Simulation summary

Crystal & Symmetry & Theory & Lowest optical phonon at the zone centre (negative if imaginary) [cm⁻¹] \\
\hline
Ir8W & I4/mmm & PET-MAD-S 1.6 (machine-learned potential) & 86.04 \\
AlNiIrZr & F-43m & PET-OMat-S (machine-learned potential) & 102.5 \\